PBEsol predicts that Si substituting for Ga in Sc5Ga2Te (Fmmm) (1 in 8) has an energy of substitution of -0.6 eV.

r2SCAN gives a germanium atom occupying a gallium lattice site in Zr2Pt2GaAl (P-6m2, #187) (1 in 6) an energy of substitution of 0.2 eV.

r2SCAN+rVV10 gives Au substituting for Ni (site 3 of 3) in CoPdNi6 (Cmmm) (1 in 24) (remark: doubtful: it includes the strain energy of another functional's geometry) an energy of substitution of 0.7 eV.

PET-OMat-S (machine-learned potential) gives a manganese atom occupying a copper lattice site in CoCuSn4 (P4/mmm, #123) (1 in 4) an energy of substitution of 0.3 eV.

HSE06 predicts that Sc substituting for Ca in CaCuO2 (P4/mmm) (1 in 8) has an energy of substitution of -1.7 eV.

LDA gives Pt substituting for Co (next to 7 Si and 1 V) in VCo2Si3 (R3m) (1 in 8) (remark: doubtful: it includes the strain energy of another functional's geometry) an energy of substitution of -0.2 eV.

r2SCAN predicts that an antimony atom occupying a tungsten lattice site in Fr2WF6 (Fm-3m, #225) (1 in 4) has an energy of substitution of -1.3 eV.

HSE06 predicts that Si substituting for Al (next to 6 Al, 6 Cu and 2 Ni) in Ir2NiCu2Al5 (Amm2) (1 in 20) (remark: doubtful: it includes the strain energy of another functional's geometry) has an energy of substitution of 1.1 eV.

PBEsol gives an antimony atom occupying a hafnium lattice site in Hf2Ge (I4/mcm, #140) (1 in 16) an energy of substitution of 1.8 eV.

PET-OMat-S (machine-learned potential) predicts that an aluminum atom occupying a boron lattice site in CuBO2 (I-42d, #122) (1 in 10) has an energy of substitution of -1.8 eV.

HSE06 predicts that a tantalum atom occupying a niobium lattice site in TiNbRu2 (P4/mmm, #123) (1 in 8) (remark: doubtful: it includes the strain energy of another functional's geometry) has an energy of substitution of -0.4 eV.

WC gives a tellurium atom occupying a phosphorus lattice site in pyrite-type PtP2 (Pa-3, #205) (1 in 32) (remark: doubtful: it includes the strain energy of another functional's geometry) an energy of substitution of 2.3 eV.

rev-vdW-DF2 predicts that Y substituting for Zr in 1T-ZrTe2 (P-3m1) (1 in 9) has an energy of substitution of -0.6 eV.

r2SCAN+rVV10 gives Bi substituting for S (4-fold site) in Fe2AgS3 (Cmce) (1 in 12) (remark: doubtful: it includes the strain energy of another functional's geometry) an energy of substitution of -2.4 eV.

HSE06 predicts that a copper atom occupying a zinc lattice site in ZrCuSiAs-type LaZnAsO (1 in 8) (remark: doubtful: it includes the strain energy of another functional's geometry) has an energy of substitution of 0.7 eV.

HSE06 gives a silver atom occupying an aluminum lattice site in chalcopyrite CuAlSe2 (1 in 8) (remark: doubtful: it includes the strain energy of another functional's geometry) an energy of substitution of 3.4 eV.

BEEF-vdW predicts that a zirconium atom occupying a copper lattice site in L12 PtCu3 (1 in 24) (remark: doubtful: it includes the strain energy of another functional's geometry) has an energy of substitution of -1.6 eV.

optPBE-vdW predicts that Si substituting for Ge (site 2 of 3) in Sn2Ge3 (C2/m) (1 in 18) (remark: doubtful: it includes the strain energy of another functional's geometry) has an energy of substitution of 0.2 eV.

r2SCAN+rVV10 gives a platinum atom occupying an iridium lattice site in Ir2Ni8Zn (C2/m, #12) (1 in 6) (remark: doubtful: it includes the strain energy of another functional's geometry) an energy of substitution of -0.1 eV.

r2SCAN+D3(BJ) predicts that In substituting for Ti in TiSe2 (C2/m) (1 in 12) has an energy of substitution of 3.0 eV.

r2SCAN predicts that an aluminum atom occupying a lead lattice site in PbHfO3 (R3c, #161) (1 in 6) has an energy of substitution of -0.4 eV.

r2SCAN+rVV10 gives a zirconium atom occupying a hafnium lattice site in tetragonal SrHfO3 (I4/mcm, #140) (1 in 8) an energy of substitution of 0.3 eV.

MS-PBEl predicts that a lead atom occupying a zirconium lattice site (site 1 of 4) in HfZr4MoN6 (P3m1, #156) (1 in 16) (remark: doubtful: it includes the strain energy of another functional's geometry) has an energy of substitution of 5.8 eV.

r2SCAN+SOC gives a selenium atom occupying a carbon lattice site (next to 4 Mo and 2 W) in ordered W0.5Mo0.5C (Imm2, #44) (1 in 16) (remark: doubtful: it includes the strain energy of another functional's geometry) an energy of substitution of 3.0 eV.

HSE06 gives a palladium atom occupying a zinc lattice site (6-fold site) in SrZn5 (P6/mmm, #191) (1 in 30) (remark: doubtful: it includes the strain energy of another functional's geometry) an energy of substitution of -1.1 eV.

PBEsol gives a sodium atom occupying a calcium lattice site in CaHf3N4 (P6_3/mmc, #194) (1 in 6) an energy of substitution of 1.5 eV.

r2SCAN predicts that an arsenic atom occupying a tellurium lattice site (4-fold site) in K2Te5 (C2/m, #12) (1 in 20) (remark: doubtful) has an energy of substitution of 1.0 eV.

LDA predicts that an arsenic atom occupying a selenium lattice site (site 3 of 7) in TiSn3SSe7 (Pm, #6) (1 in 14) (remark: doubtful: it includes the strain energy of another functional's geometry) has an energy of substitution of 1.4 eV.

HSE06 predicts that Ge substituting for Sn in hexagonal Mn3Sn (P63/mmc) (1 in 6) (remark: doubtful: it includes the strain energy of another functional's geometry) has an energy of substitution of 0.3 eV.

mBEEF gives a phosphorus atom occupying a silicon lattice site (site 5 of 5) in Ti3Si5C8 (Cm, #8) (1 in 10) (remark: doubtful: it includes the strain energy of another functional's geometry) an energy of substitution of 1.0 eV.

MACE-MPA-0 (machine-learned potential) gives a germanium atom occupying an antimony lattice site in BaInSb (Pnma, #62) (1 in 8) an energy of substitution of 1.0 eV.

AM05 gives V substituting for Pd in L12 PdCu3 (Pm-3m) (1 in 8) (remark: doubtful: it includes the strain energy of another functional's geometry) an energy of substitution of 1.5 eV.